fcc Li, (110) surface, 6.1 Å slab / MEAM (force field) / specific surface energy: 0.42 J/m²
LiGeSi in R3m, (11-20) surface, 11.6 Å film / PET-MAD-S 1.6 (machine-learned potential) / specific surface energy: 1.07 J/m²
β-GaAlO3 in C2/m, (100) surface, 11.8 Å film / GGA-PBE / specific surface energy: 0.63 J/m²
Si2CGe in R3m, (11-20) surface, 3.4 Å film / r²SCAN (remark: doubtful: it includes the strain energy of another functional's geometry) / specific surface energy: 0.56 J/m²
tantalum niobium germanide Ta2NbGe6 in C222, #21, (001) surface, 6.7 Å slab / GGA-PBEsol / specific surface energy: 2.11 J/m²
Al3P2As in P3m1, #156, (11-20) surface, 9.9 Å slab / MACE-MPA-0 (machine-learned potential) / specific surface energy: 0.77 J/m²
SbAs in R3m, (11-20) surface, 10.1 Å film / r²SCAN / specific surface energy: 0.52 J/m²
PtNiSi2 in Pmn21, (100) surface, 14.0 Å film / GGA-PBEsol / specific surface energy: 1.87 J/m²
YCuAsP in P4/nmm, #129, (100) surface, 7.6 Å slab / GGA-PBEsol / specific surface energy: 1.40 J/m²
indium aluminum arsenide In2AlAs3 in Imm2, #44, (010) surface, 6.3 Å slab / GGA-PBEsol / specific surface energy: 0.63 J/m²
scheelite-type HfGeO4, (001) surface, 5.2 Å slab / GGA-PBEsol / specific surface energy: 1.14 J/m²
C14 ZrAl2 in P63/mmc, #194, (10-10) surface, 13.7 Å slab / r²SCAN / specific surface energy: 1.79 J/m²
Ga3PAs2 in Imm2, (010) surface, 6.0 Å film / LDA (remark: doubtful: it includes the strain energy of another functional's geometry) / specific surface energy: 0.86 J/m²
ZnHgSTe in P3m1, #156, (11-20) surface, 8.6 Å slab / PBE+D3 (remark: doubtful: it includes the strain energy of another functional's geometry) / specific surface energy: 0.37 J/m²
barium copper nickel arsenide BaCuNiAs2 in I-4m2, #119, (100) surface, 6.3 Å slab / SevenNet-l3i5 (machine-learned potential) / specific surface energy: 0.52 J/m²
rubidium yttrium sulfide RbYS2 in R-3m, #166, (11-20) surface, 6.1 Å slab / GGA-PBEsol / specific surface energy: 0.78 J/m²